| crystal | symmetry | system | functional | remark | result |
|---|---|---|---|---|---|
| ligand-transfer intermediate in the gas-phase reaction NbBr5 + AlI3 → NbBr4I + AlBrI2 | - | spin multiplicity 1, containing both the breaking and the forming bonds | PBE0-D3(BJ)//ωB97X-D3(BJ) | not checked against measurements | enthalpy at 298 K relative to the separated reactants -90.8 kJ/mol |
| GaMe3 adsorbed on bare β-Ga2O3(010) | - | coverage 0.73 per nm², reacted: split into GaC2H6 (on O) and CH3 (on Ga), 1 Ga-C bond opened | ωB97M-V//r2SCAN+rVV10 | not checked against measurements; the surface is metastable, as it has a lower form; other products may be lower | reactive adsorption energy from the gas (negative if exothermic) -3.57 eV |
| (In, Ta)-codoped t-ZrO2 (P42/nmc) with dopants on 6.25% and 6.25% of cation sites, respectively | - | 0 GPa, Zr28In2Ta2O64 quasirandom supercell, single configuration | r2SCAN+rVV10 | this method missed its lab check | mean static permittivity (at fixed strain) 57.4; lowest principal static permittivity (at fixed strain) 18.1; middle principal static permittivity (at fixed strain) 75.9; highest principal static permittivity (at fixed strain) 78.1 |
| diffusion of the interstitial H along the (211) twin boundary in θ-CuAl2 | - | - | DFT-PBEsol | not checked against measurements | migration barrier (along [01-1]) 0.45 eV; migration barrier (in the plane, perpendicular to [01-1]) 0.45 eV; migration barrier in the easiest direction minus the bulk's 0.45 eV; migration barrier in the easiest direction minus the bulk's, plus the segregation energy 0.34 eV |
| the reaction SiFI2* → SiFI* + I* on Si-terminated tetragonal WSi2(112) | - | - | r2SCAN+rVV10//rev-vdW-DF2 | not checked against measurements; the surface itself rearranges | reaction energy (each species adsorbed separately) -0.42 eV |
| gas-phase reaction Se(iPr)2 → Se(iPr) + iPr | - | - | ωB97M-V//PBE0-D3(BJ) | - | bond dissociation enthalpy at 298 K 258.9 kJ/mol; Gibbs energy of reaction at 298 K and 1 bar 198 kJ/mol; Gibbs energy of reaction at 500 K and 1 bar 156 kJ/mol; Gibbs energy of reaction at 700 K and 1 bar 114 kJ/mol |
| pristine InP(110) surface | - | reaction SiMe3(NMe2) → SiMe3* + NMe2* (dissociative adsorption), surface supercell of 1.47 nm² | r2SCAN+rVV10 | - | Bader charge of the reacting In atom at the transition state 1.05 e; Bader charge of the reacting P atom at the transition state -0.99 e; Bader charge of the reacting Si atom at the transition state 2.75 e; Bader charge of the reacting N atom at the transition state -1.28 e |
| amorphous In-Ga-Zn-O (In:Ga:Zn = 3:2:1) | - | O atom (bonded to 2 In and 1 Ga; to 3 In and 1 Ga without the defect; 3.09 Å from the defect) at interstitial H (charge -1; as a hydroxyl; nearest metals Zn at 2.6 Å, Ga at 2.6 Å, In at 2.8 Å, Ga at 2.9 Å and Zn at 3.3 Å) | DFT-r2SCAN | such values missed their lab check; a learned potential made the glass; metals trap two of the electrons, and in HSE06 such forms are almost never as stable as charge +1; includes a lasting rearrangement of the glass | quadrupole coupling C_Q of ¹⁷O 3.46 MHz; field-gradient asymmetry η 0.47 |
| 4H-SiC | P63mc, no. 186 | (V_Si–H_i) defect complex, 4H polytype, charge -1, spin 1, on the hexagonal site of Si, about C3v symmetry, nucleus: Si with 4 C at 1.83 to 1.90 Å, 1.83 Å from the atom with the most spin, mean of 3 alike | r2SCAN on HSE06 geometries | - | net spin on the atom (in its Voronoi cell) 0.000 electrons |
| bare Mo(110) versus AlN(0001), with NH2 on three in four of the top Al atoms and NH3 on the rest | - | initial uptake of MoCl5 after the inhibitor pyridine (100 Pa; a layer with a one-molecule gap in each cell wherever it stays), precursor at 10 Pa | transition-state theory on r2SCAN+rVV10 (no better than guessing on published processes) | this method missed its lab check on sticking probabilities; first steps on ideal surfaces, not a film's selectivity; this approach missed its lab check on selectivity; uptake on AlN may be too low; uptake on Mo(110) may be too high | log10 of the uptake rate on Mo(110) over that on AlN (250 °C) 3.2; log10 of the uptake rate on Mo(110) over that on AlN (400 °C) 3.6; log10 of the uptake rate on Mo(110) over that on AlN (550 °C) 3.7 |
| Ir(cyclo[CCHCHCHCH])(CO)2* dissociation to Ir(CO)2* + cyclo[CCHCHCHCH]* over the Al/Ir-terminated (110) facet of IrAl | - | - | optB88-vdW//rev-vdW-DF2 | the same calculation in rev-vdW-DF2 missed its lab check | activation barrier from the adsorbed reactant 0.93 eV |
| displacement of one H2O from aqueous [In(H2O)6]³⁺ by HPO4²⁻ to form [In(HPO4)(H2O)5]⁺ | - | ligand, in any protonation state: phosphate | ωB97M-V/SMD//B3LYP-D4 with 12 explicit outer waters | this method missed its lab check; the method's mean absolute error on like measurements is 1.8 log units | log10 of the binding constant at 25 °C 6.9; standard Gibbs energy of reaction at 25 °C -39.3 kJ/mol |
| α-cristobalite SiO2(101) with 4.9 single silanols per nm² | - | surface O atom (bonded to Si, and to Mo of the adsorbate; 0.1 Å above the adsorbate-free surface's top heavy atom) beside the adsorbed product of the step O-MoOCl3* + NH3 → O-MoOCl2(NH2)* + HCl (earlier: MoOCl4 binds at O-H and loses Cl as HCl), coverage 0.61 per nm² | r2SCAN ΔSCF on r2SCAN+rVV10 geometries | its lab check passed, but had no case like this; the product may have lower forms | core-level O 1s binding energy (from the vacuum level of the adsorbate-free surface, calibrated to one measured line) 537.31 eV; core-level O 1s binding-energy shift (relative to the substrate's own line) -0.66 eV; initial-state part of the O 1s shift (relative to the substrate's own line) 0.30 eV; final-state (screening) part of the O 1s shift (relative to the substrate's own line) -0.96 eV |
| perovskite SrHfO3 with 2 N substituting for O and 1 O vacancy per 8 formula units | - | lowest-energy config. found, stress = 0, SG P1, pseudocubic a ≤ b ≤ c, single domain, 0 K, const. strain | DFT (LDA) | the same calculation in r2SCAN+rVV10 missed its lab check | lowest principal static permittivity 24.0; middle principal static permittivity 26.8; highest principal static permittivity 33.9 |
| the gas-phase ion-pair formation e⁻ + ZnEt(OMe) → ZnEt⁺ + OCH3⁻ + e⁻ | - | - | CCSD(T)//ωB97X-D3(BJ) | not checked against measurements | thermochemical threshold energy at 0 K 9.25 eV |
| antiferrodistortive SrTiO3 | - | Al_Ti defect, charge 0, spin 1/2, about C1 symmetry, nucleus: O with 1 Al at 1.90 Å, 1 Ti at 1.96 Å and 4 Sr at 2.75 to 2.78 Å, 2.61 Å from the atom with the most spin | r2SCAN on HSE06 geometries | this charge is never the stable one; some of the distortion may be the host's own | net spin on the atom (in its Voronoi cell) 0.116 electrons |
| B-doped layered hexagonal AlN (8.33% of cation sites, layers held flat) | - | epitaxially strained to the (0001) plane of the wurtzite phase at -1% biaxial strain, single Al44B4N48 SQS | DFT-r2SCAN | not checked against measurements | energy relative to the wurtzite film 459.7 meV per formula unit |
| interstitial O2 molecule in amorphous In-Ga-Zn oxide (In:Ga:Zn = 3:1:1) | - | E_C − E_F = 0 eV, reference: O2(g) | DD-PBE0 | a learned potential made the glass; not checked against measurements, and a related check on crystals missed; without dispersion | standard deviation over sites beside voids of the formation energy (charge 0) 0.30 eV; standard deviation over sites beside voids of the formation energy (charge -1) 0.35 eV; standard deviation over sites beside voids of the formation energy (charge -2) 0.32 eV |
| Mg3Cd intermetallic | P63/mmc, no. 194 | r²SCAN geometry | HSE06 + Boltzmann transport with a constant relaxation time | the same calculation in r2SCAN missed its lab check on Hall coefficients for a constant mean free path | ordinary weak-field Hall coefficient at 295 K (negative if electron-like) (field along a) 2.21 ×10⁻¹⁰ m³/C; ordinary weak-field Hall coefficient at 295 K (negative if electron-like) (field along c) 1.28 ×10⁻¹⁰ m³/C; ordinary weak-field Hall coefficient at 295 K (negative if electron-like) (averaged over directions) 1.90 ×10⁻¹⁰ m³/C |
| wurtzite ZnO | P63mc, no. 186 | V_Zn defect, charge 0, spin 1, about Cs symmetry, nucleus: Zn with 4 O at 1.93 to 2.01 Å, 2.01 Å from the atom with the most spin, mean of 2 alike | DD-PBE0 on HSE06 geometries | the isotropic part lacks core polarization | isotropic ⁶⁷Zn hyperfine coupling a -9.10 MHz; axial ⁶⁷Zn hyperfine coupling b (A∥ = a + 2b) 1.13 MHz |
| bare (010) surface of NiSi (space group Pnma, b < a and b < c) | - | surface Si atom (bonded to 4 Ni and Si, and to Cl of the adsorbate; 0.1 Å above the adsorbate-free surface's top heavy atom; one of 2 alike) beside reacted SnCl4 (split into Cl2Sn (on Ni and Si) and 2 × Cl (on Si)), coverage = 0.89/nm2 | r2SCAN+rVV10 | the thin slab distorts; the surface is metastable, as it has a lower form; other products may be lower | shortest bond length Si-Ni 2.26 Å; longest bond length Si-Ni 2.42 Å; bond length Si-Si 2.48 Å; bond length Si-Cl (to the adsorbate) 2.12 Å |
| gas-phase reaction CH2CCHCCH → CH2CCCCH + H | - | - | rev-vdW-DF2//PBE0-D3(BJ) | - | reaction enthalpy at 298 K 328.5 kJ/mol |
| ScNiSn | P-62m | r2SCAN structure | r2SCAN + Boltzmann transport with a constant mean free path | this method missed its lab check; so anisotropic that a polycrystal's value can lie far from the mean | apparent carrier density from the size of the mean Hall coefficient at 295 K 0.361 ×10²² cm⁻³ |
| amorphous InGaZnO4 of low density (5.24 g/cm³) | - | O atom (of a hydroxyl; neighbours Zn at 1.99 Å (which has 4 O), In at 2.19 Å (4 O); H at 0.968 Å; 0.97 Å from the defect) at interstitial H (charge -1; as a hydroxyl; nearest metals In at 2.6 Å, Zn at 2.6 Å, Ga at 3.0 Å, Ga at 3.0 Å and Ga at 3.1 Å) | DFT-r2SCAN | not checked against measurements; a learned potential made the glass; metals trap two of the electrons, and in HSE06 such forms are almost never as stable as charge +1; without the cell's charged background, about 0.2 eV higher per unit of positive charge; with the core hole its sign may differ | initial-state O 1s binding-energy shift (relative to its element's mean in the defect-free film) 0.28 eV; initial-state O 1s binding-energy shift (relative to the same atom without the defect) 0.75 eV |